Calculated properties

- Ce5YN6 in C2/m, #12: r²SCAN DOS at the Fermi level 0.87 per eV per atom
- Rh5Pt7 in C2/m: r²SCAN DOS at the Fermi level 1.54 per eV per atom
- Mn2ZnIn in P4/mmm: r²SCAN DOS at the Fermi level 0.40 per eV per atom
- La2Fe25P12 in Pbam, #55: r²SCAN DOS at the Fermi level 0.47 per eV per atom
- CaPd2SbH in Cmcm: r²SCAN DOS at the Fermi level 0.29 per eV per atom
- Hf2Nb2Rh in I4/mmm: r²SCAN DOS at the Fermi level 0.94 per eV per atom
- ScZrZnGa in F-43m, #216: r²SCAN DOS at the Fermi level 0.33 per eV per atom
- Tb5Au2Bi in I4/mcm, #140: r²SCAN DOS at the Fermi level 0.80 per eV per atom